## S in place of W at the WSi2(110) (tetragonal) / TiN(111) (Ti-terminated) coincidence interface, areal solute density 1/0.71 nm⁻², commensurate 4:9 surface cells, θ = 0.2°, ε(TiN) = 1.2%, 0.4%
r²SCAN results
remark: not checked against measurements; an idealized interface, with no sites tried inside the TiN; the solute relaxes over 1 Å off that site
solute segregation energy to the energetically preferred site from a substitutional site in bulk WSi2 (negative if bound): -3.48 eV

## Ti substitution for W at the (112)[1-10] symmetric tilt GB in C11b-type WSi2, Γ = 1/0.82 atoms/nm²
r²SCAN results
remark: not checked against measurements
solute segregation energy to the energetically preferred site from a substitutional site in bulk WSi2 (negative if bound): -0.88 eV

## C substituting for Si at the coincidence interface of tetragonal WSi2(110) with Si-terminated 3C-SiC(111), on the most loosely packed Si site, 0.71 nm²/solute, 4:9 matched surface cells, rotated 0.2°, SiC strained by -1.7%/-2.5%
r²SCAN results
remark: not checked against measurements; an idealized interface, with no sites tried inside the SiC; a lower, rearranged form isn't counted
energy of the segregated solute minus that of the solute on a substitutional site in bulk WSi2: -1.70 eV